Relaxed structures from a DFT study of interstitial He at the threading edge (a-type) dislocation in SiC (P63mc)

They can include metastable forms and reference structures, such as a clean host or a free molecule. Learned potentials proposed many of the starting structures, and made any amorphous part.

The defect in the dipole's cell (C240HeSi240), relaxed in r2SCAN:
481
Lattice="13.9724 -16.1839 0.0157 16.7774 16.1839 -0.0009 0 0 10.0766" pbc="T T T"
Si 3.008 -3.273 0.006
Si 8.901 -3.333 0.009
Si 11.849 -3.199 0.009
Si 9.94 -0.524 0.008
Si 12.951 -0.444 0.008
Si 16.009 -0.382 0.015
Si 4.05 2.111 0.011
Si 7.645 2.1 0.024
Si 10.843 2.243 0.005
Si 9.007 4.914 0.002
Si 21.185 5.188 0.01
Si 16.812 13.044 0.001
Si 4.805 -0.774 0.077
Si 7.109 -0.804 0.112
Si 19.161 -0.252 0.086
C 5.957 -3.476 1.85
C 19.712 2.592 1.847
C 14.848 -13.964 1.899
C 10.43 -11.253 1.888
C 13.498 -11.274 1.897
C 16.63 -11.308 1.907
C 8.999 -8.597 1.883
C 12.039 -8.606 1.892
C 15.118 -8.586 1.9
C 18.235 -8.559 1.907
C 21.332 -8.538 1.909
C 7.483 -6.013 1.877
C 10.503 -5.965 1.887
C 13.53 -5.905 1.896
C 16.619 -5.84 1.899
C 22.904 -5.762 1.904
C 19.764 -5.718 1.911
C 8.905 -3.367 1.885
C 3.023 -3.267 1.888
C 11.849 -3.225 1.897
C 14.881 -3.164 1.9
C 24.623 -3.082 1.906
C 18.016 -3.044 1.91
C 21.4 -2.948 1.884
C 7.292 -0.761 1.937
C 4.675 -0.683 1.927
C 1.838 -0.493 1.875
C 10.025 -0.545 1.887
C 12.957 -0.455 1.892
C 15.959 -0.389 1.9
C 26.547 -0.413 1.896
C 29.598 -0.444 1.896
C 23.475 -0.31 1.882
C 18.943 -0.129 1.907
C 4.107 2.098 1.897
C 7.502 2.058 1.905
C 10.77 2.214 1.895
C 13.871 2.3 1.887
C 25.495 2.304 1.879
C 28.519 2.251 1.89
C 16.842 2.404 1.872
C 22.594 2.478 1.853
C 5.819 4.819 1.893
C 8.975 4.887 1.902
C 12.099 4.974 1.893
C 15.152 5.039 1.885
C 24.196 5.024 1.876
C 18.147 5.115 1.876
C 21.18 5.13 1.882
C 22.724 7.644 1.878
C 10.47 7.669 1.893
C 13.562 7.698 1.888
C 16.608 7.72 1.884
C 19.65 7.689 1.88
C 21.2 10.212 1.875
C 18.178 10.328 1.884
C 12.058 10.384 1.888
C 15.139 10.377 1.886
C 16.82 13.03 1.887
C 13.769 13.062 1.887
Si 13.215 -14.859 2.526
Si 11.923 -12.161 2.524
Si 15.02 -12.182 2.523
Si 10.5 -9.494 2.524
Si 13.567 -9.493 2.526
Si 16.673 -9.489 2.526
Si 19.789 -9.505 2.526
Si 9 -6.863 2.523
Si 5.947 -6.824 2.523
Si 12.029 -6.839 2.525
Si 15.095 -6.783 2.525
Si 18.216 -6.705 2.527
Si 21.328 -6.676 2.531
Si 4.449 -4.254 2.516
Si 7.453 -4.298 2.516
Si 10.419 -4.214 2.523
Si 13.408 -4.12 2.525
Si 16.508 -4.03 2.526
Si 26.146 -4.011 2.533
Si 22.979 -3.941 2.545
Si 19.727 -3.833 2.538
Si 5.974 -1.776 2.511
Si 8.722 -1.622 2.522
Si 3.191 -1.506 2.534
Si 11.56 -1.439 2.522
Si 14.541 -1.375 2.517
Si 24.935 -1.305 2.537
Si 28.014 -1.347 2.53
Si 17.647 -1.243 2.511
Si 5.714 0.973 2.471
Si 9.279 1.177 2.506
Si 2.373 1.255 2.505
Si 12.43 1.321 2.515
Si 15.462 1.393 2.512
Si 23.937 1.447 2.526
Si 26.931 1.357 2.525
Si 18.387 1.533 2.486
Si 4.21 3.916 2.501
Si 7.418 3.896 2.501
Si 10.589 4.019 2.512
Si 13.677 4.09 2.516
Si 25.651 4.07 2.52
Si 16.692 4.164 2.513
Si 22.66 4.221 2.529
Si 19.668 4.295 2.528
Si 8.928 6.724 2.516
Si 12.035 6.776 2.518
Si 15.099 6.811 2.519
Si 18.125 6.846 2.521
Si 21.182 6.843 2.524
Si 24.234 6.759 2.522
Si 19.666 9.412 2.522
Si 10.484 9.488 2.517
Si 13.589 9.483 2.518
Si 16.64 9.472 2.521
Si 15.261 12.147 2.519
Si 18.269 12.077 2.522
Si 17.068 14.805 2.516
Si 21.971 -1.267 2.625
Si 21.11 1.8 2.644
C 5.954 -1.865 4.328
He 20.03 -0.513 4.292
C 13.265 -14.865 4.425
C 11.946 -12.169 4.419
C 15.039 -12.185 4.423
C 10.508 -9.503 4.415
C 13.575 -9.5 4.421
C 16.678 -9.492 4.428
C 19.791 -9.52 4.435
C 9.003 -6.873 4.406
C 12.028 -6.852 4.416
C 5.944 -6.834 4.403
C 15.091 -6.792 4.426
C 18.217 -6.71 4.434
C 21.327 -6.688 4.438
C 4.443 -4.282 4.388
C 7.453 -4.329 4.392
C 10.414 -4.241 4.406
C 13.384 -4.137 4.42
C 16.485 -4.044 4.431
C 26.172 -4.021 4.433
C 19.733 -3.812 4.441
C 8.746 -1.7 4.402
C 3.235 -1.528 4.408
C 11.511 -1.468 4.416
C 14.465 -1.406 4.413
C 28.078 -1.36 4.423
C 17.518 -1.299 4.41
C 22.098 -1.341 4.362
C 25.02 -1.308 4.423
C 5.658 1.055 4.417
C 9.252 1.176 4.424
C 2.411 1.259 4.416
C 12.373 1.309 4.421
C 26.983 1.348 4.418
C 15.397 1.38 4.417
C 23.986 1.424 4.405
C 18.299 1.579 4.405
C 21.136 1.697 4.38
C 4.214 3.924 4.411
C 7.409 3.869 4.416
C 10.574 4.007 4.417
C 13.656 4.075 4.417
C 25.668 4.06 4.414
C 16.668 4.163 4.411
C 22.679 4.219 4.404
C 19.651 4.278 4.405
C 8.922 6.709 4.42
C 12.032 6.762 4.418
C 15.093 6.803 4.413
C 18.118 6.839 4.405
C 21.177 6.834 4.401
C 24.24 6.76 4.406
C 19.663 9.401 4.4
C 10.494 9.467 4.422
C 13.598 9.474 4.415
C 16.647 9.465 4.408
C 15.288 12.136 4.41
C 18.288 12.066 4.401
C 17.123 14.788 4.411
C 22.999 -3.991 4.453
Si 14.879 -13.971 5.047
Si 10.443 -11.263 5.044
Si 13.512 -11.282 5.043
Si 16.636 -11.314 5.04
Si 9.002 -8.604 5.043
Si 12.041 -8.616 5.044
Si 15.118 -8.594 5.044
Si 18.236 -8.57 5.045
Si 21.33 -8.551 5.048
Si 7.479 -6.033 5.042
Si 10.497 -5.982 5.044
Si 13.518 -5.918 5.044
Si 16.608 -5.851 5.046
Si 19.764 -5.728 5.044
Si 5.952 -3.522 5.047
Si 8.893 -3.423 5.049
Si 3.048 -3.283 5.035
Si 11.816 -3.243 5.043
Si 14.842 -3.179 5.044
Si 24.658 -3.083 5.045
Si 4.788 -0.702 5.002
Si 12.875 -0.47 5.049
Si 15.825 -0.39 5.049
Si 26.621 -0.423 5.044
Si 23.539 -0.342 5.02
Si 7.491 2.016 5.039
Si 4.107 2.111 5.022
Si 10.74 2.208 5.04
Si 28.555 2.241 5.046
Si 13.826 2.287 5.045
Si 25.526 2.288 5.044
Si 19.733 2.543 5.043
Si 22.604 2.463 5.026
Si 5.817 4.806 5.031
Si 8.964 4.865 5.029
Si 12.087 4.961 5.036
Si 15.137 5.033 5.041
Si 24.205 5.024 5.043
Si 18.143 5.107 5.044
Si 21.178 5.109 5.033
Si 22.72 7.633 5.041
Si 10.473 7.653 5.035
Si 13.563 7.69 5.038
Si 16.61 7.713 5.039
Si 19.649 7.68 5.039
Si 21.197 10.198 5.041
Si 18.188 10.321 5.037
Si 12.073 10.376 5.036
Si 15.154 10.37 5.038
Si 16.854 13.021 5.036
Si 13.807 13.056 5.033
Si 22.919 -5.79 5.054
Si 17.983 -3.061 5.052
Si 21.468 -2.949 5.059
Si 7.262 -1.022 5.098
Si 9.949 -0.562 5.065
Si 1.916 -0.503 5.057
Si 29.665 -0.454 5.053
Si 16.782 2.417 5.055
Si 18.52 -0.041 5.156
C 14.868 -13.966 6.941
C 13.505 -11.27 6.934
C 16.628 -11.305 6.936
C 10.441 -11.247 6.929
C 9.006 -8.58 6.923
C 12.04 -8.597 6.931
C 15.117 -8.585 6.937
C 18.235 -8.572 6.944
C 21.332 -8.547 6.947
C 7.484 -6 6.917
C 10.495 -5.947 6.925
C 13.521 -5.897 6.934
C 16.614 -5.845 6.943
C 19.753 -5.737 6.945
C 5.952 -3.5 6.908
C 8.868 -3.351 6.915
C 3.04 -3.281 6.905
C 11.812 -3.219 6.927
C 14.857 -3.162 6.934
C 17.999 -3.066 6.946
C 24.606 -3.066 6.944
C 5.13 -0.784 6.876
C 6.768 -0.809 6.89
C 2.038 -0.508 6.939
C 9.797 -0.548 6.942
C 12.856 -0.463 6.935
C 15.886 -0.403 6.933
C 26.61 -0.418 6.935
C 29.684 -0.45 6.941
C 18.914 -0.3 6.902
C 23.562 -0.336 6.906
C 4.107 2.115 6.926
C 7.58 2.09 6.937
C 10.787 2.23 6.936
C 28.545 2.248 6.935
C 13.864 2.298 6.935
C 25.521 2.302 6.929
C 16.852 2.374 6.937
C 22.629 2.544 6.893
C 19.735 2.582 6.905
C 5.828 4.799 6.932
C 8.991 4.901 6.925
C 12.105 4.985 6.929
C 15.158 5.037 6.928
C 18.153 5.121 6.921
C 24.208 5.054 6.921
C 21.18 5.171 6.902
C 10.47 7.68 6.931
C 13.565 7.705 6.928
C 16.612 7.727 6.922
C 19.647 7.709 6.914
C 22.724 7.668 6.916
C 21.197 10.221 6.913
C 18.182 10.337 6.917
C 12.056 10.395 6.93
C 15.147 10.385 6.925
C 16.849 13.033 6.919
C 13.783 13.066 6.923
C 22.885 -5.744 6.954
C 21.321 -2.875 6.958
Si 4.578 -2.493 7.546
Si 22.329 0.841 7.527
Si 20.11 0.899 7.543
Si 21.195 3.477 7.55
Si 16.522 -13.109 7.569
Si 13.358 -13.048 7.567
Si 11.99 -10.369 7.564
Si 15.082 -10.388 7.565
Si 18.228 -10.428 7.567
Si 8.965 -10.315 7.565
Si 7.489 -7.715 7.563
Si 10.522 -7.704 7.564
Si 13.567 -7.689 7.564
Si 16.661 -7.668 7.566
Si 19.777 -7.608 7.566
Si 22.878 -7.591 7.573
Si 5.956 -5.184 7.564
Si 8.962 -5.097 7.568
Si 11.966 -5.004 7.563
Si 15.022 -4.963 7.564
Si 18.134 -4.884 7.566
Si 24.491 -4.865 7.566
Si 21.317 -4.776 7.568
Si 7.34 -2.546 7.57
Si 10.242 -2.33 7.565
Si 13.25 -2.254 7.563
Si 16.323 -2.195 7.567
Si 26.26 -2.19 7.565
Si 19.512 -2.071 7.559
Si 23.084 -2.078 7.563
Si 3.756 0.341 7.567
Si 8.082 0.337 7.587
Si 0.563 0.447 7.56
Si 11.222 0.454 7.571
Si 14.272 0.521 7.573
Si 25.164 0.537 7.561
Si 28.214 0.48 7.569
Si 17.258 0.617 7.598
Si 5.836 2.928 7.569
Si 9.119 3.093 7.559
Si 12.269 3.195 7.563
Si 27.074 3.172 7.564
Si 15.307 3.265 7.571
Si 24.128 3.321 7.557
Si 18.247 3.392 7.565
Si 7.386 5.776 7.554
Si 10.517 5.861 7.556
Si 13.609 5.921 7.559
Si 16.638 5.977 7.562
Si 19.658 5.993 7.561
Si 22.715 5.954 7.561
Si 21.189 8.509 7.56
Si 12.02 8.597 7.556
Si 15.096 8.615 7.558
Si 18.142 8.594 7.558
Si 19.728 11.159 7.557
Si 13.635 11.287 7.554
Si 16.704 11.264 7.556
Si 18.424 13.902 7.555
Si 15.383 13.961 7.553
C 8.953 -10.31 9.446
C 7.492 -7.698 9.443
C 5.961 -5.152 9.435
C 8.979 -5.079 9.45
C 4.522 -2.478 9.429
C 7.398 -2.504 9.436
C 3.567 0.37 9.435
C 8.281 0.377 9.443
C 20.402 0.888 9.431
C 22.038 0.851 9.424
C 15.353 3.278 9.45
C 24.095 3.323 9.431
C 18.288 3.393 9.429
C 21.198 3.526 9.417
C 16.65 5.981 9.446
C 19.662 6.011 9.44
C 22.718 5.972 9.439
C 21.194 8.522 9.441
C 18.138 8.601 9.446
C 19.714 11.165 9.446
C 16.687 11.274 9.45
C 18.374 13.914 9.446
C 15.335 13.969 9.448
C 14.437 -15.723 9.459
C 16.493 -13.099 9.472
C 13.321 -13.037 9.461
C 11.977 -10.36 9.456
C 15.072 -10.379 9.466
C 18.228 -10.428 9.473
C 10.523 -7.695 9.452
C 13.569 -7.677 9.461
C 16.666 -7.66 9.468
C 19.776 -7.597 9.474
C 22.878 -7.585 9.475
C 11.983 -4.986 9.458
C 15.041 -4.948 9.463
C 18.148 -4.868 9.47
C 24.478 -4.859 9.468
C 21.316 -4.777 9.472
C 10.295 -2.305 9.454
C 13.305 -2.236 9.46
C 16.38 -2.177 9.467
C 26.212 -2.185 9.466
C 19.575 -2.054 9.483
C 23.031 -2.085 9.469
C 11.335 0.477 9.451
C 14.378 0.535 9.459
C 28.131 0.49 9.46
C 17.432 0.616 9.458
C 25.037 0.551 9.455
C 5.841 2.888 9.467
C 9.153 3.11 9.466
C 12.312 3.211 9.459
C 27.037 3.185 9.45
C 7.387 5.779 9.461
C 10.529 5.872 9.46
C 13.623 5.931 9.453
C 12.018 8.605 9.455
C 15.094 8.622 9.45
C 13.617 11.295 9.451
Si 14.817 -13.96 10.086
Si 13.484 -11.263 10.084
Si 16.612 -11.3 10.087
Si 10.419 -11.239 10.081
Si 8.997 -8.574 10.081
Si 12.035 -8.589 10.082
Si 15.113 -8.577 10.083
Si 18.234 -8.567 10.085
Si 21.333 -8.539 10.088
Si 7.484 -5.979 10.082
Si 10.503 -5.94 10.082
Si 13.532 -5.885 10.082
Si 16.624 -5.833 10.082
Si 19.755 -5.736 10.087
Si 22.886 -5.739 10.082
Si 5.953 -3.436 10.065
Si 14.895 -3.144 10.084
Si 24.579 -3.053 10.084
Si 18.038 -3.042 10.085
Si 21.327 -2.912 10.067
Si 1.906 -0.496 10.069
Si 26.506 -0.404 10.085
Si 29.599 -0.44 10.087
Si 23.352 -0.291 10.082
Si 13.925 2.312 10.079
Si 25.465 2.314 10.076
Si 28.492 2.256 10.082
Si 16.922 2.386 10.074
Si 22.565 2.527 10.061
Si 19.811 2.568 10.062
Si 5.828 4.798 10.071
Si 12.126 4.997 10.077
Si 15.18 5.049 10.077
Si 24.187 5.05 10.076
Si 18.18 5.122 10.077
Si 10.476 7.688 10.074
Si 13.569 7.715 10.075
Si 16.617 7.731 10.078
Si 19.651 7.722 10.08
Si 22.728 7.678 10.08
Si 21.201 10.242 10.079
Si 18.172 10.342 10.078
Si 12.047 10.406 10.072
Si 15.135 10.393 10.075
Si 13.749 13.078 10.073

The defect in the dipole's cell (C240HeSi240), relaxed in r2SCAN:
481
Lattice="13.9724 -16.1839 0.0157 16.7774 16.1839 -0.0009 0 0 10.0766" pbc="T T T"
Si 19.753 -5.745 0.014
Si 3.009 -3.27 0.007
Si 8.905 -3.333 0.008
Si 11.853 -3.2 0.007
Si 24.576 -3.054 0.014
Si 9.945 -0.525 0.007
Si 26.504 -0.406 0.016
Si 29.596 -0.44 0.014
Si 23.356 -0.285 0.011
Si 4.048 2.11 0.011
Si 7.646 2.097 0.023
Si 9.008 4.911 0.002
Si 21.184 5.198 0.006
Si 16.812 13.046 0.002
Si 13.747 13.078 0
Si 4.808 -0.773 0.077
Si 7.113 -0.804 0.112
Si 19.115 -0.224 0.052
He 21.174 -0.701 0.776
C 5.959 -3.473 1.85
C 19.705 2.609 1.838
C 14.843 -13.965 1.901
C 10.425 -11.254 1.891
C 13.495 -11.275 1.899
C 16.628 -11.31 1.909
C 8.998 -8.596 1.883
C 12.038 -8.607 1.893
C 15.118 -8.587 1.901
C 18.235 -8.563 1.908
C 21.333 -8.544 1.911
C 7.485 -6.011 1.876
C 10.505 -5.965 1.887
C 13.532 -5.905 1.895
C 16.622 -5.841 1.9
C 22.905 -5.772 1.909
C 19.764 -5.727 1.915
C 8.909 -3.368 1.884
C 3.024 -3.264 1.888
C 11.854 -3.226 1.895
C 14.888 -3.165 1.896
C 24.619 -3.084 1.913
C 18.027 -3.048 1.903
C 21.404 -2.96 1.908
C 7.299 -0.763 1.936
C 4.678 -0.68 1.927
C 1.837 -0.492 1.876
C 10.031 -0.547 1.885
C 12.963 -0.457 1.889
C 15.964 -0.391 1.89
C 26.537 -0.414 1.904
C 29.593 -0.444 1.9
C 23.439 -0.321 1.908
C 18.933 -0.108 1.879
C 4.104 2.099 1.897
C 7.501 2.056 1.904
C 10.772 2.212 1.893
C 13.874 2.299 1.881
C 25.483 2.301 1.886
C 28.512 2.25 1.895
C 16.84 2.41 1.86
C 22.585 2.479 1.855
C 5.818 4.816 1.894
C 8.975 4.884 1.902
C 12.1 4.972 1.891
C 15.151 5.042 1.88
C 24.193 5.026 1.876
C 18.143 5.124 1.87
C 21.179 5.138 1.878
C 22.725 7.648 1.877
C 10.471 7.666 1.894
C 13.561 7.699 1.888
C 16.607 7.725 1.881
C 19.65 7.695 1.878
C 21.201 10.216 1.874
C 18.178 10.332 1.883
C 12.057 10.384 1.891
C 15.138 10.379 1.886
C 16.819 13.032 1.888
C 13.767 13.062 1.891
Si 13.209 -14.859 2.529
Si 11.919 -12.162 2.527
Si 15.017 -12.183 2.525
Si 10.499 -9.494 2.525
Si 13.566 -9.494 2.527
Si 16.671 -9.491 2.527
Si 19.789 -9.509 2.527
Si 9.001 -6.861 2.523
Si 5.948 -6.82 2.522
Si 12.031 -6.839 2.525
Si 15.097 -6.783 2.525
Si 18.217 -6.71 2.529
Si 21.328 -6.684 2.535
Si 7.456 -4.296 2.515
Si 4.451 -4.25 2.515
Si 10.423 -4.215 2.522
Si 13.414 -4.12 2.523
Si 16.516 -4.028 2.523
Si 26.144 -4.011 2.538
Si 19.731 -3.845 2.546
Si 5.979 -1.773 2.511
Si 8.728 -1.624 2.521
Si 3.192 -1.503 2.534
Si 11.568 -1.44 2.519
Si 14.553 -1.375 2.51
Si 24.924 -1.305 2.547
Si 28.008 -1.346 2.535
Si 17.669 -1.24 2.492
Si 5.708 0.978 2.472
Si 9.28 1.173 2.505
Si 2.369 1.256 2.507
Si 12.434 1.318 2.51
Si 15.467 1.392 2.502
Si 23.922 1.442 2.539
Si 26.922 1.357 2.531
Si 18.384 1.539 2.473
Si 4.208 3.915 2.502
Si 7.418 3.894 2.501
Si 10.591 4.016 2.51
Si 13.679 4.09 2.511
Si 25.646 4.069 2.524
Si 16.691 4.168 2.505
Si 22.656 4.227 2.527
Si 19.664 4.309 2.521
Si 8.929 6.72 2.518
Si 12.036 6.774 2.517
Si 15.098 6.813 2.516
Si 21.182 6.85 2.522
Si 24.233 6.761 2.522
Si 18.123 6.852 2.518
Si 19.666 9.417 2.521
Si 10.486 9.483 2.521
Si 13.588 9.484 2.519
Si 16.639 9.476 2.52
Si 15.259 12.149 2.521
Si 18.27 12.081 2.522
Si 17.065 14.806 2.518
Si 22.979 -3.959 2.554
Si 21.091 1.822 2.648
Si 21.977 -1.316 2.71
C 5.959 -1.862 4.328
C 13.259 -14.865 4.428
C 11.942 -12.169 4.422
C 15.036 -12.186 4.425
C 10.507 -9.503 4.416
C 13.575 -9.5 4.422
C 16.677 -9.494 4.429
C 19.791 -9.523 4.436
C 9.004 -6.872 4.406
C 12.03 -6.851 4.416
C 5.945 -6.83 4.402
C 15.093 -6.791 4.426
C 18.218 -6.716 4.436
C 21.329 -6.695 4.441
C 4.445 -4.278 4.388
C 7.457 -4.327 4.391
C 10.419 -4.241 4.405
C 13.392 -4.135 4.418
C 16.496 -4.04 4.428
C 26.168 -4.02 4.438
C 19.737 -3.833 4.449
C 8.755 -1.702 4.401
C 3.237 -1.525 4.409
C 11.526 -1.468 4.413
C 14.5 -1.403 4.408
C 28.068 -1.358 4.429
C 17.596 -1.3 4.391
C 21.998 -1.296 4.442
C 24.994 -1.308 4.434
C 5.654 1.058 4.417
C 9.256 1.174 4.422
C 2.408 1.26 4.418
C 12.381 1.307 4.416
C 26.975 1.347 4.423
C 15.407 1.381 4.408
C 23.974 1.421 4.416
C 18.307 1.581 4.388
C 21.123 1.681 4.386
C 4.212 3.924 4.412
C 7.409 3.866 4.416
C 10.577 4.004 4.415
C 13.66 4.075 4.412
C 25.663 4.059 4.418
C 16.672 4.164 4.404
C 22.673 4.219 4.402
C 19.652 4.29 4.397
C 8.923 6.705 4.421
C 12.033 6.761 4.417
C 15.094 6.805 4.41
C 18.118 6.846 4.401
C 21.178 6.841 4.399
C 24.239 6.76 4.407
C 19.664 9.406 4.399
C 10.494 9.466 4.425
C 13.598 9.475 4.416
C 16.646 9.469 4.407
C 15.286 12.139 4.412
C 18.288 12.07 4.401
C 17.119 14.791 4.413
C 22.991 -3.99 4.464
Si 14.875 -13.971 5.049
Si 10.44 -11.263 5.046
Si 13.51 -11.282 5.045
Si 16.634 -11.315 5.042
Si 9.001 -8.603 5.044
Si 12.041 -8.616 5.045
Si 15.119 -8.594 5.044
Si 18.236 -8.574 5.047
Si 21.332 -8.556 5.05
Si 7.481 -6.03 5.042
Si 10.499 -5.981 5.044
Si 13.522 -5.916 5.044
Si 16.613 -5.85 5.046
Si 19.766 -5.738 5.048
Si 5.955 -3.52 5.046
Si 8.898 -3.424 5.048
Si 3.049 -3.279 5.035
Si 11.824 -3.243 5.042
Si 14.855 -3.178 5.041
Si 18.005 -3.066 5.047
Si 4.793 -0.699 5.002
Si 12.895 -0.469 5.045
Si 15.866 -0.378 5.041
Si 23.511 -0.343 5.042
Si 7.492 2.014 5.039
Si 4.105 2.112 5.024
Si 10.745 2.206 5.037
Si 28.55 2.24 5.05
Si 13.833 2.287 5.039
Si 25.518 2.287 5.05
Si 16.792 2.415 5.044
Si 22.594 2.463 5.029
Si 19.727 2.556 5.032
Si 5.817 4.803 5.032
Si 8.966 4.862 5.028
Si 12.09 4.96 5.034
Si 15.139 5.033 5.035
Si 24.201 5.024 5.043
Si 18.142 5.113 5.039
Si 21.177 5.117 5.029
Si 22.72 7.637 5.04
Si 10.474 7.651 5.036
Si 13.563 7.691 5.037
Si 16.61 7.717 5.037
Si 19.649 7.686 5.037
Si 21.199 10.202 5.04
Si 18.188 10.325 5.036
Si 12.071 10.376 5.039
Si 15.153 10.372 5.038
Si 16.853 13.024 5.038
Si 13.803 13.056 5.037
Si 22.918 -5.791 5.06
Si 24.65 -3.086 5.054
Si 21.449 -2.951 5.079
Si 7.271 -1.025 5.098
Si 9.96 -0.564 5.063
Si 1.916 -0.502 5.058
Si 29.66 -0.453 5.056
Si 26.607 -0.424 5.051
Si 18.668 -0.053 5.096
C 14.865 -13.966 6.943
C 13.503 -11.27 6.935
C 16.627 -11.307 6.937
C 10.439 -11.248 6.932
C 9.006 -8.578 6.924
C 12.041 -8.597 6.931
C 15.117 -8.586 6.938
C 18.235 -8.576 6.946
C 21.333 -8.552 6.949
C 7.486 -5.998 6.916
C 10.497 -5.947 6.925
C 13.524 -5.897 6.933
C 16.617 -5.847 6.942
C 19.755 -5.744 6.948
C 5.955 -3.498 6.907
C 8.872 -3.351 6.914
C 3.042 -3.278 6.905
C 11.817 -3.219 6.926
C 14.863 -3.163 6.932
C 18.006 -3.067 6.941
C 5.133 -0.783 6.876
C 6.772 -0.808 6.889
C 2.037 -0.507 6.94
C 9.804 -0.55 6.94
C 12.866 -0.466 6.93
C 15.903 -0.406 6.921
C 26.605 -0.419 6.942
C 29.681 -0.45 6.944
C 18.942 -0.301 6.882
C 23.562 -0.336 6.923
C 4.106 2.115 6.927
C 7.582 2.089 6.937
C 10.791 2.228 6.933
C 28.541 2.248 6.939
C 13.87 2.296 6.929
C 25.518 2.302 6.935
C 16.857 2.377 6.923
C 19.735 2.591 6.893
C 22.628 2.552 6.891
C 5.829 4.796 6.933
C 8.992 4.898 6.924
C 12.107 4.983 6.926
C 15.16 5.038 6.922
C 18.153 5.127 6.915
C 24.207 5.057 6.921
C 21.18 5.179 6.898
C 10.471 7.677 6.932
C 13.566 7.706 6.927
C 16.611 7.731 6.92
C 19.646 7.714 6.912
C 22.724 7.672 6.915
C 21.197 10.225 6.913
C 18.182 10.341 6.916
C 12.056 10.395 6.933
C 15.146 10.387 6.925
C 16.848 13.035 6.921
C 13.781 13.067 6.927
C 22.885 -5.749 6.96
C 24.603 -3.067 6.952
C 21.32 -2.889 6.975
Si 4.58 -2.491 7.546
Si 20.117 0.91 7.532
Si 22.331 0.85 7.527
Si 21.193 3.485 7.545
Si 16.52 -13.11 7.571
Si 13.355 -13.048 7.569
Si 11.989 -10.369 7.566
Si 15.081 -10.389 7.566
Si 18.227 -10.431 7.568
Si 8.964 -10.313 7.565
Si 7.49 -7.712 7.563
Si 10.523 -7.703 7.564
Si 13.568 -7.69 7.564
Si 16.663 -7.669 7.566
Si 19.777 -7.613 7.569
Si 5.958 -5.181 7.563
Si 8.964 -5.096 7.567
Si 11.969 -5.004 7.562
Si 15.026 -4.964 7.563
Si 18.138 -4.886 7.565
Si 24.49 -4.868 7.572
Si 21.317 -4.784 7.575
Si 7.343 -2.546 7.569
Si 10.247 -2.331 7.564
Si 13.257 -2.256 7.56
Si 16.332 -2.197 7.56
Si 26.257 -2.191 7.571
Si 19.519 -2.075 7.556
Si 23.08 -2.082 7.574
Si 3.757 0.341 7.567
Si 8.087 0.337 7.586
Si 0.561 0.447 7.562
Si 11.229 0.452 7.568
Si 14.284 0.518 7.565
Si 25.161 0.536 7.57
Si 28.21 0.48 7.573
Si 17.273 0.619 7.566
Si 5.836 2.926 7.57
Si 9.121 3.091 7.558
Si 12.273 3.193 7.559
Si 27.071 3.172 7.569
Si 15.31 3.266 7.562
Si 24.126 3.325 7.559
Si 18.248 3.398 7.555
Si 7.387 5.772 7.555
Si 10.519 5.859 7.555
Si 13.61 5.921 7.556
Si 16.637 5.981 7.557
Si 19.658 5.999 7.557
Si 22.715 5.959 7.56
Si 21.189 8.513 7.559
Si 8.906 8.589 7.56
Si 12.02 8.596 7.557
Si 15.096 8.617 7.557
Si 18.141 8.598 7.556
Si 19.729 11.162 7.557
Si 13.634 11.288 7.557
Si 16.704 11.266 7.556
Si 18.424 13.904 7.556
Si 15.382 13.962 7.556
C 8.952 -10.308 9.447
C 7.493 -7.696 9.442
C 5.963 -5.15 9.435
C 8.981 -5.078 9.449
C 4.524 -2.477 9.429
C 7.401 -2.504 9.435
C 3.567 0.369 9.436
C 8.285 0.376 9.442
C 11.341 0.475 9.449
C 17.425 0.621 9.432
C 20.391 0.909 9.41
C 22.041 0.869 9.412
C 15.353 3.281 9.441
C 24.094 3.327 9.433
C 18.285 3.401 9.42
C 21.197 3.538 9.412
C 13.623 5.932 9.45
C 16.649 5.986 9.441
C 19.66 6.017 9.436
C 22.719 5.978 9.437
C 21.194 8.526 9.44
C 15.093 8.624 9.449
C 18.137 8.605 9.444
C 19.715 11.168 9.446
C 18.374 13.915 9.447
C 14.435 -15.724 9.461
C 16.49 -13.1 9.474
C 13.318 -13.038 9.464
C 11.975 -10.36 9.458
C 15.071 -10.381 9.467
C 18.227 -10.431 9.474
C 10.524 -7.694 9.452
C 13.569 -7.678 9.461
C 16.666 -7.662 9.468
C 19.776 -7.603 9.476
C 22.878 -7.59 9.478
C 11.986 -4.987 9.457
C 15.043 -4.949 9.461
C 18.151 -4.873 9.468
C 24.476 -4.86 9.474
C 21.317 -4.788 9.481
C 10.299 -2.306 9.453
C 13.309 -2.238 9.457
C 16.383 -2.178 9.462
C 26.209 -2.185 9.472
C 19.567 -2.052 9.476
C 23.028 -2.086 9.478
C 14.382 0.534 9.452
C 28.127 0.49 9.465
C 25.035 0.551 9.467
C 5.841 2.886 9.467
C 9.155 3.108 9.465
C 12.314 3.21 9.455
C 27.033 3.184 9.455
C 7.388 5.774 9.462
C 10.529 5.87 9.459
C 12.017 8.605 9.455
C 13.615 11.296 9.453
C 16.687 11.276 9.45
C 15.333 13.97 9.451
Si 14.813 -13.961 10.088
Si 13.482 -11.264 10.086
Si 16.61 -11.302 10.088
Si 10.417 -11.238 10.084
Si 8.998 -8.572 10.082
Si 12.035 -8.59 10.083
Si 15.113 -8.578 10.084
Si 18.233 -8.572 10.086
Si 21.333 -8.544 10.09
Si 7.486 -5.976 10.081
Si 10.505 -5.939 10.082
Si 13.534 -5.885 10.081
Si 16.626 -5.835 10.081
Si 22.888 -5.747 10.088
Si 5.955 -3.434 10.065
Si 14.899 -3.145 10.081
Si 18.042 -3.045 10.08
Si 21.327 -2.933 10.074
Si 1.905 -0.496 10.07
Si 12.957 -0.446 10.081
Si 16.01 -0.383 10.082
Si 10.846 2.241 10.079
Si 13.927 2.311 10.073
Si 25.46 2.316 10.083
Si 28.488 2.256 10.086
Si 16.92 2.392 10.063
Si 22.56 2.536 10.06
Si 19.809 2.581 10.054
Si 5.828 4.795 10.072
Si 12.127 4.996 10.075
Si 15.18 5.051 10.072
Si 18.178 5.128 10.071
Si 24.186 5.054 10.076
Si 10.477 7.685 10.075
Si 13.569 7.715 10.074
Si 16.615 7.735 10.075
Si 19.65 7.727 10.078
Si 22.728 7.683 10.079
Si 21.202 10.245 10.078
Si 18.172 10.345 10.078
Si 12.046 10.405 10.075
Si 15.134 10.395 10.076
